monoclinic ZrO2 [P21/c], C_O-Sr_Zr associate, charge -1, spin 1/2, on the O site with 3 Zr at a mean 2.09 Å, about C1 symmetry, nucleus: Zr with 7 O at 2.05 to 2.27 Å, 3.13 Å from the atom with the most spin / DD-PBE0 on HSE06 geometries (remark: the sign means little, as η is near 1) / ⁹¹Zr quadrupole coupling constant CQ: -24.5 MHz
a Si dangling bond (backed by two Si and one Ge) near the interface of SiO2 on Si0.5Ge0.5(001) strained to Si, 0.8 Å into the Si0.5Ge0.5 from interface 2, total charge 0, reaction: Si• + H2 → Si-H + H / RPBE (remark: one path at one site in one model; the same calculation in HSE06 missed its lab check) / reaction energy for infinitely separated reactants and products: 1.40 eV
α-cristobalite SiO2(101) with 2.4 OSiMe3 and 2.4 OH per nm², recoil ejection of Si(CH3)3 from the surface, individual trajectory after a 9.128 eV surface-normal kick toward the vacuum on Si(CH3)3 as a whole, linked to the slab by 1 Si–O bond, its Si located 2.25 Å below the uppermost atom, 1.63 nm² cell at 0 K / r²SCAN molecular dynamics / outward normal displacement Δz of Si(CH3)3 at 122.8 fs: 3.5 Å / outward normal displacement Δz of Si(CH3)3 at 148.3 fs: 4 Å
transition state of the gas-phase ligand exchange Rh(hfac)(CO)2 + AlCl3 → RhCl(CO)2 + Al(hfac)Cl2, singlet path, step 1 of 2; hfac: hexafluoroacetylacetonate / ωB97X-D3(BJ) / Al–O distance (bond formed in the reaction): 1.85 Å / aluminum-oxygen bond order from Mayer analysis for the bond that the reaction forms: 0.57
thermal ALD of Al3Ti on Al-terminated Al3Ti(110) from Ti(N(CH3)2)4, then Al(N(CH3)2)3, then H2, doses: 10 Pa for 2 s then 100 Pa for 10 s then 100 Pa for 10 s, with 5 s purges / a mean-field microkinetic model on rev-vdW-DF2 (worse than guessing on published processes) (remark: this model missed its lab check; the model has no sink for the precursor's carbon, so any that stays limits growth; saturation is unsure, as dense layers rebuild the surface; no growth of Al3Ti, with solid C favoured; that may be false, as this functional puts deposition too far uphill; not yet steady) / net Al GPC at 400 °C: 0.34 atoms/nm²
amorphous In-Ga-Zn oxide (In:Ga:Zn = 5:1:6), In atom (bonded to 5 O; 3.82 Å from the defect) at an O vacancy with one H 3.7 Å away (charge -1; as H on metal; the missing O was bonded to 2 In and 2 Zn; the metals nearest to the vacant site are Zn at 1.8 Å, In at 2.0 Å, Zn at 2.3 Å, In at 2.7 Å and In at 3.4 Å) / LAK on r²SCAN geometries (remark: such values missed their lab check, which had only other elements; a learned potential made the glass; it may ionize in a larger cell; metals trap two of the electrons, and in HSE06 such forms are almost never as stable as charge +1) / ¹¹⁵In quadrupolar coupling constant C_Q: 206 MHz
slab model of the orthorhombic Pca21 HfO2 (100) surface (free-standing, 6 cation layers), 2 Dy_Hf (2nd cation layer) + 1 V_O per 1×2 cell, cell area 51 Å², clean slab, polar axis ∥ [001] / PBEsol on r²SCAN+rVV10 geometries (remark: the same calculation in r2SCAN+rVV10 missed its lab check; the doped film is only metastable with the dopants in the middle; includes a rearrangement of a face with the dopants in the middle) / segregation energy of Dy from the film's middle, negative if favorable: -0.242 eV per Dy
hydrogen interstitial defect in a-Ga-Zn-O, Ga/Zn = 1/2, sample average / HSE06 + transition-state theory with r²SCAN prefactors (remark: a learned potential made the glass; the activation energy is too high, to judge by measurements) / trap-limited defect diffusivity at 100 °C as log10(D in cm²/s), EF at the CBM, trapping in charge state -1: -18.8 / trap-limited defect diffusivity at 200 °C as log10(D in cm²/s), EF at the CBM, trapping in charge state -1: -15.2
bare Cu2O(111), reaction WF6 → WF5* + F* (dissociative adsorption), slab area 1.24 nm² per cell / RPBE//r²SCAN+rVV10 (remark: r2SCAN+rVV10 missed its lab check on barriers; other bonds change too) / E_act (adsorbed reactants → TS): -0.05 eV / ETS relative to the separated reactants: 0.08 eV / reverse barrier: 0.27 eV / largest energy rise from any state to any later state along the reaction coordinate: 0.13 eV
anatase TiO2(001) with 5.5 HCl per nm² adsorbed on the clean surface, 1.28 nm^2 surface supercell / HSE06//r²SCAN+rVV10 (remark: a rebuilt layer, which a real surface needn't reach; the starting surface has a lower form) / valence band maximum of the slab's upper half relative to vacuum: -8.61 eV / conduction band edge of the slab's upper half on the absolute (vacuum) scale: -4.95 eV
gas-phase protolysis Pt(CH3)(cod)(OH) + H2O → Pt(cod)(OH)2 + CH4, cod: 1,5-cyclooctadiene / ωB97M-V//ωB97X-D3(BJ) (remark: this method missed its lab check on transition metals' reaction enthalpies) / heat of reaction ΔH at 298 K: -8.1 kJ mol⁻¹ / ΔGr at 1 bar and 100 °C: -2.7 kJ mol⁻¹ / ΔGr at 1 bar and 200 °C: -1.3 kJ mol⁻¹ / ΔGr at 1 bar and 300 °C: 0.1 kJ mol⁻¹ / ΔGr at 1 bar and 400 °C: 1.6 kJ mol⁻¹
cubic BN, point defect Co_B, charge +1, spin 1/2, about Cs symmetry, nucleus: N with 3 B at 1.52 to 1.56 Å and 1 Co at 1.74 Å, 1.74 Å from the atom with the most spin / HSE06 / ¹⁴N Fermi contact hyperfine constant: 10.8 MHz / ¹⁴N dipolar HFCC A_dip (A∥ = A_iso + 2A_dip): 8.14 MHz / e²Qq/h (¹⁴N): -0.78 MHz / EFG asymmetry (Vxx − Vyy)/Vzz: 0.45 / Voronoi spin population of the atom: 0.115 electrons / s-projected spin magnetization within the atom's PAW sphere: 0.005 electrons
Mn substituting for Cu at the Σ5 (310)[001] symmetric tilt grain boundary in θ-CuAl2, 2.2 solute atoms/nm² / PBEsol + Landauer transport (remark: the same calculation in r2SCAN missed its lab check on pure metals' clean boundaries; may include another fault beside the boundary; the solute hardly binds there; the solute's site lies off the boundary plane; the functionals differ widely on the added resistance; what a magnetic solute adds depends strongly on the functional; the functionals differ on the solute's moment; may not be converged) / RA_↑: 1.27 fΩ m² / spin-down specific resistance: 1.92 fΩ m²
interstitial Zn in amorphous SiBCN containing 8% H, defect charge 0, energetically preferred site of each cell, arithmetic mean over cells / r²SCAN (remark: this method missed its lab check; the glass is a bond-switching model; the guest binds to a flaw of the glass in some cells) / minimum interatomic distance to Zn: 1.93 Å
bare (010) facet of the β polymorph of Ga2O3, ordered monolayer of the amine C18H39N (R-NH2 → RNH2*, R = octadecyl), grafting density 1.46 molecules/nm², 1 per simulation cell / rev-vdW-DF2 / number of gauche defects in the tails: 0 per cell / average number of bonds formed with the substrate: 1 per molecule / N(molecule)–Ga(surface) bond length: 2.02 Å
reaction SiH3N(CH3)2* → N(CH3)2* + SiH3* on Si-terminated tetragonal WSi2(112) precovered with 4.0 N(CH3)2 per nm², cell cross-section 1.24 nm^2 / rev-vdW-DF2 (remark: this method missed its lab check on clean surfaces' barriers; only an estimate, as no saddle converged; it binds differently on the clean surface) / ΔEa,app (covered − clean), with gas-phase reference states: 2.04 eV
Al(C2H5)3* → Al(C2H5)2* + C2H5* over Al3Sc(111) terminated by Al and Sc, Br precoverage 6.9 nm⁻², cell cross-section 1.16 nm^2 / RPBE//rev-vdW-DF2 (remark: the reactant is unbound in this method, so this means little) / Ea from the adsorbed reactant: 1.13 eV
bare cubic TaN(100), distorted, O atom (bonded to Mo, and to Ta of the surface) of intact adsorbed MoOCl4, coverage 0.65 per nm² / r²SCAN ΔSCF on r²SCAN+rVV10 geometries (remark: its lab check passed, but had no case like this; the thin slab distorts; the surface is metastable, as it has a lower form; partly dissociated, with a bond stretched by over 18%; the slab is probably too thin, so it may be 0.4 eV off; at best metastable, as a reacted form is lower) / O 1s BE (vs. EF, one-point calibration to experiment): 529.74 eV
wurtzite ZnO [P63mc], Li on Zn's site next to Si on Zn's site, in its lowest form at each charge / DD-r²SCAN (remark: not checked against measurements) / relaxation volume at charge +1, Fermi level at the top of the valence band: -4.7 Å³ / defect relaxation volume in charge state +1 at EF = E_CBM: -2.2 Å³ / formation energy shift per percent of tensile biaxial (001) strain, q = +1, at EF = EV: 30 meV/% / dE_f/dε for uniaxial stress ∥ [100] (ε > 0 in tension, q = +1, EF = E_VBM, min. over orientations): 6 meV/% / max ∂E_form/∂ε for [100] uniaxial stress, tension positive, maximum taken over orientations, charge state q = +1, εF = VBM: 12 meV/%
a 6-atom Bi cluster on monolayer 1T-PtSe2, lowest heaped or upright form / r²SCAN+rVV10 / closest Bi···Bi contact within the cluster: 2.98 Å / shortest distance to a surface Se atom: 3.27 Å / overall charge state of the cluster from Bader charge analysis: 0.36 e / Σm_Hirshfeld over the cluster atoms (spin only): 0.0 μB / E_adh, frozen free-cluster reference (positive = bound): 1.31 eV
dissociation of adsorbed CO into C and O adatoms on Mo(110) with 8.9 preadsorbed Cl atoms per nm², cell cross-section 1.12 nm^2 / r²SCAN+rVV10//rev-vdW-DF2 (remark: the same calculation in rev-vdW-DF2 missed its lab check on clean surfaces' barriers; the barrier may be too high, as the path starts above the reactants' lowest state; any barrier to entering the layer is left out) / transition-state energy relative to the gas-phase reactant: 0.12 eV
wurtzite GaN [P63mc], F on N's site next to interstitial H, net spin 0 μB at charge +3 and 1 μB at charge +2 / HISS (remark: one charge is never the lowest (negative U); the pair isn't bound at some charges; from an extrapolated curve; such values missed their lab check) / reorganization energy in charge state +2, from the optimized geometry of charge state +3: 0.97 eV
Si(110), with one H on each top Si atom, etch step (*Si)SiH3 + *Si-H → *Si-*Si + SiH4(g) (SiH4 leaving, with a neighbour's H; once the site has reacted with 2 H2), 1.25 nm² cell / HSE06-D3(BJ)//r²SCAN+rVV10 with a ωB97M-V cluster correction (remark: not checked against measurements; may include the relief of strain in an etched pit) / ΔEr with products still adsorbed: 0.10 eV
N2O adsorbed on O-precovered Rh(111) with 9.9 O atoms per nm², cell cross-section 1.01 nm^2 / optB88-vdW//rev-vdW-DF2 (remark: the same calculation in rev-vdW-DF2 missed its lab check on clean surfaces; the search may have missed a lower arrangement of the layer) / adsorption energy E_ads (negative = bound): -0.30 eV